When AgTaS2 in P-6m2 is calculated with isotropic Eliashberg theory in PBEsol, the isotropic Migdal–Eliashberg critical temperature is 0.7 K.

When HfBi2 in I4/mcm is calculated with isotropic Eliashberg theory in PBEsol, the isotropic Migdal–Eliashberg critical temperature is 0.0 K.

We ran isotropic Eliashberg theory in PBEsol on SrTaN2 in P63/mmc and found that its isotropic Migdal–Eliashberg critical temperature is 9.1 K.

When ZnAl2 in P-3m1 is calculated with isotropic Eliashberg theory in PBEsol, the isotropic Migdal–Eliashberg critical temperature is 1.0 K.

When ErTa4C5 in R-3m is calculated with isotropic Eliashberg theory in r2SCAN, the isotropic Migdal–Eliashberg critical temperature is 9.5 K.

We ran isotropic Eliashberg theory in PBEsol on BeB2 in P6/mmm and found that its isotropic Migdal–Eliashberg critical temperature is 25.6 K.

When LaAgSi in P-6m2 is calculated with isotropic Eliashberg theory in PBEsol, the isotropic Migdal–Eliashberg critical temperature is 0.9 K.

We ran isotropic Eliashberg theory in PBEsol on LaCu2In in Fm-3m and found that its isotropic Migdal–Eliashberg critical temperature is 0.6 K.